Q: What does vdW-DF2 give for NbCo2Ni [R-3m] (remark: doubtful: it includes the strain energy of another functional's geometry)?
A: The energy of formation is -0.2 eV/atom.

Task: estimate the BEEF-vdW result for a neutral Ta vacancy in TaRuCo2 [I4/mmm] (pure-element reservoirs, 32-atom supercell) (remark: doubtful: it includes the strain energy of another functional's geometry).
Answer: defect formation energy 3.7 eV